DFT results

KC3ON4H (space group #14)
functional: DFT (r2SCAN)
volume: 11.8 Å³ per atom

Cs6GaAl3As2Se6 (space group #4)
functional: r²SCAN+rVV10
formation energy: -1.18 eV per atom

Ag4Bi2O5 (space group #52)
functional: DFT (r2SCAN)
formation energy: -0.67 eV per atom

BiMgTaO6 (space group #102)
functional: r²SCAN+rVV10
bulk modulus: 167 GPa

LaAl3C3 (space group #194)
functional: DFT (r2SCAN)
formation energy: -0.26 eV per atom

Sc2O2Se (space group #194)
functional: hybrid DFT (HSE06)
calculated least direct gap: 2.82 eV
calculated band gap with spin-orbit coupling: 2.03 eV

HgCd2Se2S (space group #36)
functional: DD-RSH-CAM with spin-orbit coupling
calculated excess of the least direct gap over the band gap by DD-RSH-CAM: 0.00 eV

Li3Ti3V5Co8Si8 (space group #25)
functional: DFT (r2SCAN)
density: 5.54 g/cm³
energy above competing phases: 30 meV/atom
cohesive energy: 4.89 eV/atom

GaSi3C3N (space group #160)
functional: DFT (r2SCAN)
volume: 10.6 Å³ per atom

ZrO(SeO3) (space group #62)
functional: r²SCAN+rVV10
magnetic moment: 0.00 μB per atom

ordered Ga0.5Al1.5O3 (space group #146), Au interstitial (Au_i)
functional: the study of a defect (r²SCAN, against HSE06's band edges)
defect's formation energy in mid-gap, under the growth that favours it: 10.20 eV
mid-gap cost of interstitial Au from its element: 10.20 eV

Mg4In34CrSnN40(110) (space group #6), nonmagnetic calculation
functional: DFT (r2SCAN)
surface energy: 1.51 J/m²

Li2InAlTeSe3 (space group #7)
functional: r²SCAN+rVV10
volume: 26.0 Å³ per atom

TaMo3C4 (space group #194)
functional: DFT (r2SCAN)
volume: 10.5 Å³ per atom

alpha-TiO (space group C2/m), (010) surface
functional: DFT (r2SCAN)
work function: 2.67 eV
measured: TiO (phase not stated): work function = 4.7 eV (photoemission spectroscopy)

Lu3GeV7WO24 (space group #1)
functional: hybrid DFT (HSE06)
energy above competing phases: 73 meV/atom

Y2NiOs3Si4 (space group P-4m2)
functional: DFT (r2SCAN)
formation energy: -0.79 eV per atom

Sr6ZnFe2WO14 (space group #5)
functional: r²SCAN+U
mass that the first step gives off as O2: 0.5 %

Cs2CuGaBi2 (space group #84)
functional: DFT (r2SCAN)
bulk modulus: 15 GPa

Ag2ZnSnTe2S2(011) (space group #42)
functional: r²SCAN+rVV10
surface energy: 0.41 J/m²

Ra2PO2N2H (space group #62)
functional: r²SCAN+D4
shear modulus: 40 GPa
Young's modulus: 101 GPa

TiV5C3 (space group #12)
functional: r²SCAN+rVV10
formation energy: -0.56 eV per atom

Ca7Mg2Sb2Te6 (space group #164), neutral missing Te atom (VTe), under tellurium-rich conditions
functional: r²SCAN+rVV10
formation energy: 4.76 eV

LiTb4Ni (space group F-43m), (100) surface, no spin
functional: DFT (r2SCAN)
surface energy: 1.04 J/m²

Cs2BaSrH6 (space group #14)
functional: DD-RSH-CAM with spin-orbit coupling
calculated band gap: 4.97 eV

boron nitride (space group #186)
functional: r²SCAN+rVV10
electrons' least distance to the next band, among the states near their edge: 0.32 eV
electron mass in the lightest direction: 0.49 mₑ
electron mass in the heaviest direction: 0.52 mₑ
distance from the electrons' edge to the other spin's: 0.00 eV
electrons' distance to the next band at their edge: 0.39 eV
holes' least distance to the next band, among the states near their edge: 0.00 eV

LiCu4O8 (space group #12)
functional: DFT (r2SCAN)
density: 4.71 g/cm³
energy above competing phases: 243 meV/atom
cohesive energy: 3.58 eV/atom
states at Fermi level: 0.07 per eV per atom

Cs2Pd9Pt6Te30 (space group #162)
functional: DFT (r2SCAN)
formation energy: -0.41 eV per atom

AgGa6Br6Cl5 (space group #1)
functional: rev-vdW-DF2
density: 3.73 g/cm³
energy above competing phases: 61 meV/atom

Ca2HfTiO6 (space group #146)
functional: r²SCAN+U
shear modulus: 66 GPa
Young's modulus: 172 GPa

Ba3Bi4O12 (space group Im-3m), (310) surface
functional: DFT (r2SCAN)
surface energy: 0.80 J/m²

Y3Ni2RhSb3 (space group #44)
functional: DFT-PBEsol
bulk modulus: 104 GPa